PBEsol+SOC gives a two-dimensional (2D) nanosheet of SeTeW (-2.4% in-plane biaxial strain) an electron affinity of 3.6 eV.